Simulation summary

| Compound | Symmetry | System | Functional | Result |
|---|---|---|---|---|
| tetragonal Ta2Co | I4/mcm | +2% (110) biaxial strain, out-of-plane dimension fixed | EAM (force field) | strain energy 13.53 meV/atom; average of the two in-plane principal stresses (tension taken as positive) 6.724 GPa |
| orthorhombic Mg2SiO4 | Cmc21 | ε_biax = -1.2% in the (001) plane | rigid-ion Morse (force field) | strain energy 2.837 meV/atom; average of the two in-plane principal stresses (tension taken as positive) -4.216 GPa |
| tetragonal Ge3Si5 | P-4m2 | ε_biax = +2.4% in the (110) plane | Tersoff (force field) | strain energy 10.84 meV/atom; average of the two in-plane principal stresses (tension taken as positive) 3.370 GPa |
| tetragonal Ga2SbS4 | I4/m | ε_biax = +1.6% in the (001) plane | mBEEF | strain energy 5.463 meV/atom; average of the two in-plane principal stresses (tension taken as positive) -0.306 GPa |
| monoclinic InAl3AsSb3 | Cm | +3% (001) biaxial strain, out-of-plane dimension fixed | SevenNet-0 (machine-learned potential) | strain energy 16.69 meV/atom; average of the two in-plane principal stresses (tension taken as positive) 2.778 GPa |
| InGaP2 | P3m1 | -2.25% uniaxial strain along [1-100], other dimensions held | PET-OMAD-S (machine-learned potential) | strain energy 4.312 meV/atom; uniaxial stress (+ tensile, − compressive) -2.736 GPa |
| tetragonal BaZrO3 | I4/mcm | ε_biax = -1.5% in the (001) plane | rVV10 | strain energy 6.511 meV/atom; average of the two in-plane principal stresses (tension taken as positive) -4.471 GPa |
| RbLi2BiBr3Cl3 | P1 | +1% biaxial strain in the (100) plane | DFT (r2SCAN) | strain energy 0.465 meV/atom; average of the two in-plane principal stresses (tension taken as positive) 0.227 GPa |
| orthorhombic WNi2 | Immm | ε_biax = -1% in the (001) plane | SevenNet-0 (machine-learned potential) | strain energy 2.993 meV/atom; average of the two in-plane principal stresses (tension taken as positive) -3.804 GPa |
| monoclinic Ag3Cd2BiO6 | C2/m | ε_biax = -2% in the (010) plane | HSE12 | strain energy 9.003 meV/atom; average of the two in-plane principal stresses (tension taken as positive) -4.672 GPa |
| BC8 Si | - | ε_biax = +1.5% in the (110) plane | DFT (r2SCAN) | strain energy 5.388 meV/atom; average of the two in-plane principal stresses (tension taken as positive) 3.115 GPa |
| rhombohedral InAlS3 | R3m | ε_biax = +2.25% in the (0001) plane | r²SCAN+D3(BJ) | strain energy 9.553 meV/atom; average of the two in-plane principal stresses (tension taken as positive) 3.087 GPa |